Computed values

Calculations on Ca2NiRuO6 [C2/m] with r2SCAN+U yield a site moments (Ni) of 1.67 μB and a site moments (Ru) of 1.16 μB.
With r²SCAN, we obtain for the (101) surface of alpha-AgSbS2 [C2/c] (ending in half a plane of Ag over S) a calculated gap at face of 1.60 eV.
Calculations on an oxygen vacancy (V_O) in Al₂Mo₃O₁₂ [Pbcn] (Wyckoff 8d, x = 0.24, y = 0.18, z = 0.49) with r2SCAN with HSE06 band edges yield a zero phonon line (hole capture at charge +1) of 2.69 eV, a relaxation energy (hole capture at charge +1) of 1.21 eV, a mean phonon energy (hole capture at charge +1) of 67 meV, a classical barrier to nonradiative capture (hole capture at charge +1) of 0.45 eV, an emission peak if radiative (hole capture at charge +1) of 1.48 eV and an emission width at 300 K (hole capture at charge +1) of 0.72 eV.
With r2SCAN+rVV10, we obtain for the (0001) surface of Sn3Te2Se [P-3m1] (ending in half a plane of Se over Sn) a tensile surface stress averaged over directions of 0.7 N/m.
Calculations on the AuAlS₂(11-20) surface [P6₃/mmc] (terminated by AuAlS₂ over AuAlS₂) with r²SCAN yield a surface energy of 0.5 J/m2.
With r2SCAN with HSE06 band edges, we obtain for nitrogen substituting for oxygen (N_O) in Sr₂GaSbO₆ [I4/m] (4e Wyckoff site, (x, y, z) = (0, 0, 0.25)) a unpaired electrons (charge +1) of 2, a unpaired electrons (charge 0) of 1 and a unpaired electrons (charge -1) of 0.00.
Calculations on the Zr₂TaC₂(010) surface [C2/c] (terminated by half a plane of Zr over half a plane of Zr and ZrC₂) with r²SCAN yield a work function of 2.6 eV.
Calculations on the Cr₃Ge(211) surface [Pm-3n] (terminated by Cr over CrGe) with r²SCAN yield a surface energy of 1.5 J/m2.
With HSE06, we obtain for fluorine substituting for selenium (F_Se) in β-InSe (remark: further charges may be stable) a transition level above valence band (+1/-1) of 0.95 eV and a transition level below conduction band (+1/-1) of 0.25 eV.
Calculations on a sulfur vacancy next to a sulfur vacancy (V_S–V_S) in tungstenite (WS₂) [P6₃/mmc] with HSE06 yield a net spin moment (charge 0) of 0 μB and a net spin moment (charge -1) of 1 μB.
With HSE06, we obtain for Nb on Hf's site next to interstitial N in monoclinic HfO2 [P21/c] (remark: Nb_Hf–N_i can rearrange into a lower defect; N_i can rearrange into a lower defect) a binding energy (positive if they attract) (Fermi level at the host's own trapped hole's level) of 0.00 eV, a binding energy (positive if they attract) (Fermi level at mid-gap) of 0.70 eV and a binding energy (positive if they attract) (between neutral defects) of 1.88 eV.
Calculations on Zn vacancy in MgZn2Se3 [Cc] (site 4a at 0.0 0.25 0.5, in the growth that favours it most) with r2SCAN with HSE06 band edges yield a formation energy with Fermi level in mid gap of 1.42 eV.
Calculations on the Heusler LuPd₂In(100) surface [Fm-3m] (terminated by half a plane of Pd over LuIn) with r²SCAN yield a work function of 4.2 eV.
With r²SCAN, we obtain for a neutral Ca vacancy in Ca10Al6Ge9 [R-3m] (site 18h at 0.1 0.9 0.25, Ca-rich) a unrelaxed formation energy of 2.41 eV and a change of net moment of 0.0 μB.
Calculations on Mg on Sn's site in Ag2MgSnS4 [P-42m] with HSE06 yield a transition level above valence band (+1/0) of 0.04 eV, a transition level below conduction band (+1/0) of 1.55 eV, a transition level above valence band (0/-1) of 0.39 eV, a transition level below conduction band (0/-1) of 1.20 eV, a transition level above valence band (-1/-2) of 0.76 eV and a transition level below conduction band (-1/-2) of 0.83 eV.
Calculations on a cadmium vacancy (V_Cd) in ordered CdSn₀.₅Ge₀.₅P₂ [I-4] (Wyckoff site 2c, atomic coordinates 0, 0.5, 0.25) with HSE06 (remark: further charges may be stable) yield a transition level above valence band (+2/+1) of 0.47 eV, a transition level below conduction band (+2/+1) of 0.93 eV, a transition level above valence band (+1/-2) of 0.48 eV and a transition level below conduction band (+1/-2) of 0.92 eV.
With r²SCAN, we obtain for the orthorhombic FeTe₂(100) surface (terminated by Te over Fe, from the bulk band edges) an electron affinity of 4.5 eV.
With HSE06, we obtain for the BaAl₄O₇(100) surface [Pnma] (terminated by 2 O over BaAl₂O, from the bulk band edges) an electron affinity of 3.3 eV.
With r2SCAN+rVV10 with HSE06 band edges, we obtain for hydrogen in an interstitial position (Hᵢ) in HgCd₂Se₃ [Cc] (in the growth regime where the defect forms most readily) a formation energy with Fermi level at valence band top (charge +1) of 0.76 eV and a formation energy with Fermi level at valence band top (charge 0) of 1.69 eV.
With r2SCAN+rVV10, we obtain for the Al₂Te₅(10-1) surface [C2/m] (terminated by half a plane of Te over Te and Te) a tensile surface stress averaged over directions of 0.0 N/m.
Calculations on the Ba₂CrNbO₆(10-10) surface [P6₃/mmc] (terminated by 2 O over half a plane of Ba₂Cr₄O₂ and 4 O, from the bulk band edges) with r2SCAN+U yield an ionization energy of 4.4 eV.
Calculations on the (10-10) surface of hexagonal BaVSe3 [P63/mmc] (ending in BaSe over 2 Se) with r²SCAN yield a moment within spheres of topmost atoms (V) of 1.45 μB.
Calculations on Sb on Ge's site in NbRhGe [F-43m] (in the growth that favours it most) with r2SCAN with HSE06 band edges (remark: further charges may be stable) yield a formation energy with Fermi level at valence band top (charge +1) of -0.74 eV and a formation energy with Fermi level at valence band top (charge 0) of 0.59 eV.
With r²SCAN, we obtain for the Ti₃W(111) surface [Fm-3m] (terminated by Ti over W) a work function of 3.6 eV.
Calculations on the NaV₃(PO₄)₃(101) surface [Ima2] (terminated by O over V and 5 O) with r²SCAN yield a work function of 5.6 eV.
Calculations on C3H6NNaO4 [P21/c] with r2SCAN+rVV10 yield a layer thickness between outermost nuclei of 12.30 Å, a layer strain when freed of 0.0 %, a layer spacing in the crystal of 13.16 Å and a shortest contact between layers of 2.44 Å.
With r²SCAN, we obtain for Bi₂O₂Te [I4/mmm] an energy of formation of -1.0 eV/atom.
With HSE06, we obtain for the Mn₂SnS₄(110) surface [Cmmm] (terminated by half a plane of Mn over 2 S, from the bulk band edges) an ionization energy of 5.1 eV.
With r2SCAN with HSE06 band edges, we obtain for a silicon interstitial (Siᵢ) in Ba₂Si₅N₈ [Pmn2₁] (remark: further charges may be stable) a transition level above valence band (+4/+2) of 1.44 eV, a transition level below conduction band (+4/+2) of 2.68 eV, a transition level above valence band (+2/+1) of 2.83 eV, a transition level below conduction band (+2/+1) of 1.29 eV, a transition level above valence band (+1/0) of 3.02 eV and a transition level below conduction band (+1/0) of 1.11 eV.
With r²SCAN, we obtain for the rock-salt HoSe(100) surface [Fm-3m] (terminated by HoSe over HoSe) a surface energy of 0.5 J/m2.
Calculations on Mg on Y's site in YOF [P21/c] with HSE06 yield a transition level above valence band (0/-1) of 0.99 eV and a transition level below conduction band (0/-1) of 5.67 eV.
Calculations on the (001) surface of LaZn2InAl [I-4m2] (ending in half a plane of La over Zn) with r²SCAN yield a tensile surface stress averaged over directions of 0.4 N/m.